HSE06 gives the (001) surface of CaPtH4 (Immm) (10.2 Å film) a CBM depth below vacuum of 4.34 eV. HSE06 gives Mg2La8Ag4ZnCu (P2/m) a computed VBM–CBM gap of 0.00 eV. HSE06+D3(BJ) predicts that ZrSn3Te7S (Pm) has a computed VBM–CBM gap of 0.00 eV. HSEsol gives a sheet of WMoS2Se2 (C2/m) (2 layers) a CBM depth below vacuum of 4.27 eV.